Calculated properties

rhombohedral ordered W$_{0.5}$Mo$_{0.5}$O$_{3}$ in No. 160 (uniaxial [0001] strain of +1%) was studied in HSE06, where its calculated smallest direct gap equals 3.517 eV, its E$_{strain}$ equals 0.653 meV atom⁻¹ and its stress along the uniaxial loading direction (positive for tension) equals 1.506 GPa.

orthorhombic ordered SrSe$_{0.25}$Te$_{0.75}$ in No. 65 (lattice parameters set to Ba$_{4}$SeTe$_{3}$ values) was studied in WC, where its calculated smallest direct gap equals 1.948 eV.

tetragonal MgAu$_{2}$Se$_{4}$ in No. 88 was studied in r2SCAN50, where its calculated smallest direct gap equals 2.470 eV.

β-gallium mononitride (P = 4 GPa) was studied in HSEsol, where its calculated smallest direct gap equals 3.291 eV. As measured, GaN (cubic, F-43m) at ambient pressure has a band gap of 3.3 eV.

trigonal BaMg$_{2}$P$_{2}$O$_{8}$ in No. 147 was studied in DD-r2SCANH, where its calculated smallest direct gap equals 9.063 eV.

trigonal Sn$_{3}$PtS$_{6}$Se$_{2}$ in No. 156 was studied in HSE12, where its calculated smallest direct gap equals 2.441 eV.

Within HSE03, MgZn5S2Se4 in Cm (-0.5% uniaxial strain along [001]) is found to have a calculated smallest direct gap of 2.546 eV.

Within TPSS, tetragonal Ga$_{4}$PAs$_{2}$Sb in No. 115 is found to have a calculated smallest direct gap of 0.320 eV.